Computed values

| Formula | Space group | Case | Functional | Result |
|---|---|---|---|---|
| TmY3Bi8Ta4O28 | P2/m | - | r2SCAN | volume per atom 14 Å^3/atom |
| rhombohedral Mg3(AsO4)2 (magnesium orthoarsenate) | R-3m, No. 166 | - | r2SCAN | magnetic moment per atom 0.0 Bohr magnetons per atom |
| Cu8NiGa7O16 | P1 | - | r2SCAN | largest local moment 1.48 Bohr magnetons; magnetization 0.09 T; energy gain of the FM state over the most stable alternative spin configuration 5 meV per magnetic atom |
| orthorhombic Cu1 Ga1 Mg2 S4 | Pmn21, No. 31 | elements: metals | r2SCAN | lowest antisite pair formation energy 0.23 eV |
| cubic Al2 C1 Ti6 | Fm-3m, No. 225 | - | r2SCAN | elongation of the Wulff shape 1; flatness of the minimum-surface-energy crystal shape 1; Wulff area ratio A_{hkl}/A_total for the dominant form 60.2 %; area-weighted mean surface energy from the Wulff construction 1.91 J m⁻²; E_form (5 nm NP) -0.215 eV/atom; Wulff shape sphericity Ψ 0.93 |
| cubic Mo1 Zn3 | Pm-3m, No. 221 | - | r2SCAN | magnetic moment per atom 0.0 Bohr magnetons per atom |
| Rh2WO6 | P42/mnm | - | PBEsol | rigidity modulus 77 GPa; Young's modulus E 210 GPa |
| rhombohedral Al4 Fe3 Mn2 | R-3, No. 148 | spin-unpolarized | r2SCAN | volumetric mass density 6.18 g/cm³; cohesive energy per atom 3.81 eV/atom; N(E_F) 1.377 per eV per atom |